Within HSE06 hybrid DFT, the Al–H complex (Al(Hf)–Hᵢ) in monoclinic ordered Hf₀.₅Zr₀.₅O₂ (Pc, no. 7) (ordered alloy, ground-state structure in each charge state) (remark: not checked against measurements) is found to have a lowest principal value of the elastic dipole tensor for q = -2, EF = E_VBM (positive = expansive) of -3.6 eV, an intermediate principal value of the elastic dipole tensor (positive = expansive) for charge state -2, Fermi level at the VBM of -0.8 eV and a P1 in the -2 charge state for EF = Ev (elastic dipole principal values ordered P1 ≥ P2 ≥ P3, positive for dilatation of the crystal) of 10.5 eV.